1. Sc-Zr compound Sc3Zr in P-6m2, hexagonal, substitutional niobium impurity at the zirconium site, 1/9 substitution: DFT-r2SCAN ΔE_sub 0.51 eV
2. CdGeP2 chalcopyrite, substitutional lead impurity at the germanium site, 1/8 substitution: PBEsol+D3(BJ) (remark: doubtful: it includes the strain energy of another functional's geometry) ΔE_sub 1.19 eV
3. ordered In3Se1.5S2.5 in R3m, rhombohedral, substitutional nitrogen impurity at the sulfur site (site 1 of 3), 1/10 substitution: DFT-r2SCAN ΔE_sub 1.13 eV
4. TiV5Pd2 in P-4m2, Ta substituting for Ti, 1 in 4: DFT-HSE06 ΔE_sub 0.47 eV